DFT results

Ir6Hf5Mg (space group No. 71); OFR2 (remark: doubtful: it includes the strain energy of another functional's geometry); E_form -0.9 eV atom⁻¹